AM05 gives AuCu3Sc4 (Im-3m) an energy of formation of -0.37 eV/atom.